Simulation summary

Task: estimate the Stillinger-Weber (force field) result for Cd<sub>5</sub>HgTe<sub>6</sub> in P3m1.
Answer: bulk modulus 43 GPa

Task: estimate the DFT (PBEsol) result for KLaCd<sub>2</sub>O<sub>4</sub> in P4/mmm (+1% strain along the [100] axis, no transverse cell relaxation).
Answer: computed band gap 0.00 eV